First-principles data

Calculations on Ca2Pd5Zn5 (space group Pmmm) with r2SCAN yield a states at the Fermi level of 0.30 per eV per atom.

With r2SCAN, we obtain for LaTi2Pt2 (space group I4/mmm) an interband ε2 (3 eV) of 9.3 and an interband ε2 (5 eV) of 13.

With r2SCAN, we obtain for Ta14NbRu (space group Cmmm) an electrons per atom (filled shells, Ta 5d) of 4.0, a band centre from the Fermi level (filled shells, Ta 5d) of -1.82 eV, an electrons per atom (filled shells, Nb 4d) of 4.4, a band centre from the Fermi level (filled shells, Nb 4d) of -1.77 eV, an electrons per atom (filled shells, Ru 4d) of 7.2 and a band centre from the Fermi level (filled shells, Ru 4d) of -2.75 eV.

Calculations on Mg2InWO6 (space group P1) with r2SCAN+U yield a Curie temperature of 8.3 K, a mean field temperature of 11 K, a Curie Weiss temperature of 11 K, a magnon bandwidth of 8.6 meV, a spin wave stiffness of 24 meV Å² and an exchange stiffness of 0.09 pJ/m.